At the HSE06@PBE level, a (100)-oriented Ruddlesden-Popper Ba₂S₄Zr surface (4.9 Å thick film) shows a calculated direct band gap of 2.933 eV.

According to PBE, a (100)-oriented Al₂NbNi surface (I4̄m2) (3.8 Å thick film) (remark: doubtful: it includes the strain energy of another functional's geometry) has a surface energy σ of 1.71 J/m^2.

At the r2SCAN level, a (112̄0)-oriented CoMnSb₂V₂ surface (R3m) (4.1 Å thick film) (remark: doubtful) shows a work function of 4.26 eV.

According to PET-OMat-S (machine-learned potential), Ga substituting for Zn (site 5 of 6) in Zn6S5Te (Cm) (1 in 12) has a ΔE_sub of 1.21 eV.

According to PBE, a (010)-oriented HfO₄Sn surface (Cmmm) (3.5 Å thick film) has a mean nearest-neighbor separation of 2.055 Å, a distance between the top and bottom atomic planes of the slab of 2.612 Å and a shortest nearest-neighbor distance of 2.035 Å.

At the HSE06 level, a sheet of Hf3S3Te2Se shows an E_vac − E_CBM of 4.59 eV.

At the PBEsol level, a (010)-oriented O₅TaV surface (P2₁/m) (5.6 Å thick film) shows an E_vac − E_CBM of 4.83 eV.

According to r2SCAN, an oxygen-on-nitrogen substitution in C₂Hf₃N₂Zr (I4/mmm) (on 1 of 8 sublattice sites) has a lattice parameter a of 4.595 Å, a c lattice constant of 9.174 Å, a mean distance between the dopant and its 6 nearest neighbours of 2.365 Å and a ΔV_atom/V_atom of 0.065 %.

According to PBE+D3(BJ), a (0001) film of CO2 (about 8 Å thick, with Se for the outermost O) has an IP of 4.68 eV.

At the HSEsol level, a (100)-oriented F₄FeMg surface (Cmmm) (10.0 Å thick film) shows a maximum spin magnetic moment on a single atom of 3.733 μ_B.

According to MACE-MPA-0 (machine-learned potential), GeSeSnTe (R3m) (remark: without LO-TO splitting) has a top zone-centre optical mode of 168 cm^-1.

At the HSEsol level, a nitrogen-on-oxygen substitution (2-fold site) in HfO₆Sr₂Zr (I4/m) (on 1 of 18 sublattice sites) shows a calculated largest energy gap near the Fermi level of 3.408 eV, a calculated E_LUMO − E_HOMO of 0.000 eV, a total spin magnetic moment of the cell of 1 μ_B and a maximum spin magnetic moment on a single atom of 0.715 μ_B.

At the PBEsol level, the (100) surface of TiNiSi2 (Pmn21) (7.6 Å film) shows a work function of 4.46 eV.

According to PBEsol, LiNaNbO₆Ta (R3) has a volume of 11.3 A^3/atom.

According to r2SCAN+D3(BJ), a bismuth-on-tellurium substitution in GaInSeTe (R3m) (on 1 of 7 sublattice sites) has a calculated largest energy gap near the Fermi level of 0.651 eV and a calculated E_LUMO − E_HOMO of 0.000 eV.

According to revPBE, a (112̄0)-oriented MgO₂Zn surface (P3m1) (6.5 Å thick film) (remark: doubtful: it includes the strain energy of another functional's geometry) has a surface energy σ of 1.19 J/m^2.

According to PBE, TaNbC2 (P4/mmm) has a near-Fermi-level density of states (DOS, window half-width ≈ 0.2 eV) of 0.327 states/eV per atom and an average Fermi velocity of 8.818 10⁵ m/s.

According to PBE, neutral bismuth on the cobalt site in half-Heusler BiCoZr (supercell of 24 atoms) has a maximum spin magnetic moment on a single atom of 0.001 μ_B.

According to LDA, a neutral Ga vacancy (next to 1 Ga and 3 S) in a sheet of Ga2SeS (36-atom cell) (remark: doubtful: the moment doesn't fit the electron count, so bands are partly filled on this k-mesh) has a total spin magnetic moment of the cell of 0.835 μ_B and a maximum spin magnetic moment on a single atom of 0.088 μ_B.

According to PBEsol, a manganese-on-copper substitution in CuORb (I4/mmm) (on 1 of 12 sublattice sites) has a total spin magnetic moment of the cell of 4 μ_B.

According to PBE+D3, CuGa2SiN4 (P-6m2) (remark: doubtful) has a near-Fermi-level density of states (DOS, window half-width ≈ 0.4 eV) of 0.175 states/eV per atom.

At the PET-OMat-S (machine-learned potential) level, a (112̄0)-oriented Pb₅S₄Se surface (R3̄m) (6.3 Å thick film) shows a surface energy σ of 0.52 J/m^2.

According to r2SCAN, a (0001)-oriented ilmenite lithium niobate surface (4.7 Å thick film) has a surface energy σ of 0.33 J/m^2.

According to PBEsol, a (110)-oriented CdMgSe₂ surface (I4̄2d) (8.5 Å thick film) has a surface energy σ of 0.41 J/m^2.

According to SevenNet-0 (machine-learned potential), a neutral platinum vacancy (site 2 of 4) in Pt₄S₃Se₅ (P3m1) (36-atom cell, μ_i = μ_i(pure element)) (remark: doubtful: it includes the strain energy of another functional's geometry) has a defect formation enthalpy ΔH_f of 1.96 eV.

According to TPSS, a carbon-on-nitrogen substitution (site 1 of 2) in HfN₃Zr₂ (Immm) (x_C = 16.7%) (remark: doubtful: the k-mesh, or the interpolation on it, may be too coarse) has a near-Fermi-level density of states (DOS, window half-width ≈ 0.4 eV) of 0.276 states/eV per atom.

At the PBE level, the (100) surface of Mn2FeGe (Ama2) (8.3 Å film) shows a mean nearest-neighbor separation of 2.499 Å, a distance between the top and bottom atomic planes of the slab of 6.646 Å and a shortest nearest-neighbor distance of 2.457 Å.

According to PBE+D3(BJ), a 2D slab of Hf₂S₃Se₃Zr (Cm) (2-layer stack) has an E_vac − E_CBM of 5.17 eV.

At the rev-vdW-DF2 level, a sheet of Fe2SSe (P4mm) (4 layers) (remark: doubtful) shows a near-Fermi-level density of states (DOS, window half-width ≈ 0.2 eV) of 0.622 states/eV per atom.

According to r2SCAN, a (001)-oriented hafnium diselenide surface (P2₁/c) (16.2 Å thick film) (remark: doubtful: it includes the strain energy of another functional's geometry) has a surface energy σ of 0.72 J/m^2.

At the PBE level, a (0001)-oriented BiRb₃ surface (P6₃/mmc) (17.4 Å thick film) shows a surface energy σ of 0.15 J/m^2.

At the PBEsol level, a film, in (110) orientation, of mercury telluride (around 12 angstroms thick, outermost tellurium swapped out for selenium) shows an E_vac − E_CBM of 4.87 eV.